GGA-PBE predicts that hexagonal iron(II) selenide (space group P6₃/mmc, No. 194) has a length of lattice vector a of 3.836 Å and a lattice constant c of 5.028 Å. In experiments on it, a = 3.61, c = 5.87 Å (NiAs type).
GGA-PBE gives PdSnSb₂ (space group R3m, No. 160) (+2.25% shear strain between [11-20] and [1-100]) an electronic density of states near the Fermi level (within about 0.2 eV) of 0.405 states/eV per atom, a Fermi-surface average of vF of 7.038 10⁵ m/s, a strain-induced change in total energy of 0.494 meV per atom and a shear stress component of 0.226 GPa.